Crystal, System, Functional, Remark, Result
clean W(110), "reaction MoCl5 → MoCl5* (between the inhibitors) at a full inhibitor layer of 1-octanethiol (bound by OctSH → C8H17S* + ½ H2; 6.1 per nm²), less one molecule per cell,, 1.48 nm² supercell, gas pressure 10 Pa", transition-state theory on r2SCAN+rVV10, "not checked against measurements; from a constrained structure, not a true saddle; the inhibitors move aside, over an unknown barrier; the top may be a constrained point on the way into the layer; with estimated vibrations", log10 of the reverse rate constant in s⁻¹ at 400 °C -12.3; log10 γ (γ = reaction probability per collision) at 400 °C -0.2
amorphous HfO2 with 6.7 OH per nm², "reaction [C6H5N]H* + Y(MeCp)3 → [C6H5N]Y(MeCp)2* + MeCpH (Y(MeCp)3 = tris(methylcyclopentadienyl)yttrium) at a full inhibitor layer of aniline (bound by aniline + OH* → C6H6N* + H2O; 4.2 per nm²), less one molecule per cell,, 1.19 nm² cell", rev-vdW-DF2//r2SCAN+rVV10, not checked against measurements; an unconfirmed saddle; one patch of a glass that a learned potential made, "transition-state energy referenced to the reactants at infinite separation 1.51 eV; E_TS − E_IS, with the adsorbed state as initial state (IS) 2.36 eV"
clean Ru(0001), "reaction [C4H9S]* + TiI4 → I* + [C4H9S]TiI3 at a full inhibitor layer of butanethiol (bound by BuSH → C4H9S* + ½ H2; 5.7 per nm²), surface cell area 1.57 nm²", r2SCAN+rVV10, not checked against measurements, "reaction energy from the separated reactants to the adsorbed products 0.22 eV; overall reaction energy, separated reactants to separated products 0.72 eV"
"wz-CoO(0001) with 5.7 bridging OH nm⁻², as a model of the native oxide on cobalt", "bis(ethylcyclopentadienyl)ruthenium adsorbed on a full inhibitor layer of butylphosphonic acid (bound by BuPO3H2 → PC4H10O3* + H*; 2.8 per nm²), surface cell area 1.40 nm²", HSE06-D3(BJ)//r2SCAN+rVV10, not checked against measurements, "energy of molecular adsorption, with negative values meaning bound -0.97 eV"
a-InGaZnO4 with a surface OH coverage of 6.9 per nm², "bis(ethylbenzene)molybdenum adsorbed, 1.16 nm² supercell, gas pressure 10 Pa", transition-state theory on optB88-vdW//r2SCAN+rVV10, not checked against measurements; an electron probably moves on adsorption; one patch of a glass that a learned potential made; the slab has a lower form, "log10(equilibrium coverage) of the molecularly adsorbed species at 250 °C, as a fraction of sites and with reactions neglected -0.2"
bare (100) face of TiN, "reaction [C4H7O]* + Mo(CO)6 → [C4H7O]Mo(CO)5* + CO at a full inhibitor layer of butanal (bound by butanal → C4H7O* + ½ H2; 5.6 per nm²), less one molecule per cell,, surface cell area 1.78 nm²", r2SCAN+rVV10, not checked against measurements, "reaction energy from the separated reactants to the adsorbed products 1.23 eV; overall reaction energy, separated reactants to separated products 1.34 eV"
a-SiO2 with a surface OH coverage of 4.1 per nm², "reaction O-[C3H9Si]* + Ru(EtCp)(NC4H4) → O-Ru(NC4H4)* + [C3H9Si]EtCp (Ru(EtCp)(NC4H4) = (ethylcyclopentadienyl)(pyrrolyl)ruthenium) at a full inhibitor layer of (dimethylamino)trimethylsilane (bound by SiMe3(NMe2) + H* → SiC3H9* + C2H7N; 2.8 per nm²), less one molecule per cell,, 1.45 nm² supercell, gas pressure 10 Pa", transition-state theory on r2SCAN+rVV10, "not checked against measurements; a higher saddle may lie on the way; from a constrained structure, not a true saddle; one patch of a glass that a learned potential made; the slab has a lower form; with estimated vibrations", "log10(net TOF / s⁻¹) at 150 °C, without competing reactions -40.6; log10(net TOF / s⁻¹) at 250 °C, without competing reactions -33.3; log10(net TOF / s⁻¹) at 350 °C, without competing reactions -28.3"
bare Mo(110), "reaction MoO2Cl2 → MoOCl2* + O* at a full inhibitor layer of butanethiol (bound by BuSH → C4H9S* + ½ H2; 5.9 per nm²), less one molecule per cell,, 1.54 nm² cell, gas at 10 Pa", transition-state theory on rev-vdW-DF2//r2SCAN+rVV10, "not checked against measurements; from a constrained structure, not a true saddle; its electronic state is in doubt; the adsorbed precursor is ionized, so this holds only at about one per cell; the top may be a constrained point on the way into the layer; with estimated vibrations", "log10(net TOF / s⁻¹) at 250 °C, without competing reactions 3.6; log10(net TOF / s⁻¹) at 400 °C, without competing reactions 2.8; log10(net TOF / s⁻¹) at 550 °C, without competing reactions 2.3"